Simulation summary

| crystal | space group | case | functional | remark | result |
|---|---|---|---|---|---|
| MgSn2ZnO4 | P3m1 | - | PBE | doubtful: it includes the strain energy of another functional's geometry | heat of formation -1.40 eV per atom |
| MgZnO2 | R-3m | -1% biaxial strain in the (0001) plane | PBE | - | a-axis lattice constant 3.007 Å; c-axis length 29.89 Å; density 5.179 g/cm³; nearest-neighbor distance averaged over all atoms 2.127 Å; shortest bond length from Zn to its first coordination sphere 2.152 Å; largest Zn–ligand distance in the first coordination shell 2.162 Å |
| ordered Sc0.8Ga0.2N | I4/mmm | - | PET-OMAD-S (machine-learned potential) | - | B0 194 GPa |
| ordered ZnGa0.5Al1.5O4 | Cm | uniaxially strained by +1% along [010] | MACE-MPA-0 (machine-learned potential) | - | V/N 10.4 A^3/atom |